formula, space group, theory, result
C22H26O6S, Amm2, r2SCAN+rVV10, electron effective mass m* 9.50 m0
La5Zn2Ge, I4/mcm, r2SCAN meta-GGA, calculated band-gap energy 0.00 eV